{"formula": "SrCaAu2P2", "sg": "Imm2", "xc": "MS-B86bl", "energy of mixing from SrAuP and CaAuP in the P63/mmc structure [meV/atom]": 8.598}